| formula | system | functional | remark | result |
|---|---|---|---|---|
| fluorinated monoclinic HfO2(001), with 7.6 bridging F per nm² | B atom (in B2H6; bonded to 4 H, and to Hf of the surface) of reacted B2H6 (rearranged), coverage 0.95 per nm² | r²SCAN on r²SCAN+rVV10 geometries | one of several forms of this termination; the surface is metastable, as it has a lower form; other products may be lower | ground-state QTAIM charge of B 1.75 e; Bader charge on core-ionised B, counting the hole's positive charge -0.05 e; screening electrons gained by the adsorbate with the core hole (Bader count, which overstates charge transfer) 0.19 |
| B substituting for Ni in amorphous Ni50Ta50 | averaged over the different sites | r2SCAN | a learned potential made the glass | net atomic charge of B from Bader analysis -1.03 e; atoms-in-molecules (AIM) volume of B 10.7 Å³; μ(B) 0 μB; minimum interatomic distance to B 2.12 Å |
| GaN | complex of B incorporated on the Ga sublattice and Ca incorporated on the Ga sublattice, charge -1, atom: B with 3 N at 1.46 to 1.56 Å, part of the defect | r2SCAN | - | B Bader charge q (ground state) 2.18 e |
| hexagonal BN | complex of antisite B on the N sublattice and C incorporated on the N sublattice, at the measured lattice, charge -1, atom: B with 3 B at 1.57 to 1.60 Å, part of the defect | r2SCAN | - | B Bader charge q (ground state) 0.67 e; shift in the QTAIM atomic charge of B from its value in the defect-free crystal -1.55 e |
| amorphous Ru50Ti50 with one added B atom | seeded in the largest open-volume sites and relaxed, site-averaged | r2SCAN | a learned potential made the glass | net Bader charge on B at the saddle point of the lowest-barrier jump -0.72 e; VB(B) at the TS of the lowest-Ea hop 10.4 Å³; B magnetic moment at the saddle point of the easiest hop 0 μB; dNN(B) at the saddle point of the lowest-barrier hop 2.02 Å |
| an extra B atom in amorphous TiB2 | relaxed from the largest voids, mean over sites | r2SCAN | a learned potential made the glass | Bader partial charge of boron at rest, not at the saddle point -0.57 e; VB(B), relaxed site 8.8 Å³; local magnetic moment of B in the relaxed position 0 μB; dNN of B at its relaxed site 1.69 Å |
| amorphous W39Si23N38 with one added B atom | seeded in the largest open-volume sites and relaxed, site-averaged | r2SCAN | a learned potential made the glass | net Bader charge on B at the saddle point of the lowest-barrier jump 0.54 e; VB(B) at the TS of the lowest-Ea hop 7.6 Å³; B magnetic moment at the saddle point of the easiest hop 0 μB; dNN(B) at the saddle point of the lowest-barrier hop 1.44 Å |